| compound | symmetry | theory | energy of mixing from CdHgSe2 and ZnCdSe2 in the Cm structure [meV/atom] |
|---|---|---|---|
| monoclinic Cd2 Hg1 Se4 Zn1 | No. 8 | LDA+U | 9.152 |